Simulation summary

NbW2MoSe8 (Pmm2), +2% uniaxial strain along [001]
functional: rev-vdW-DF2
V/N: 21 Å3/atom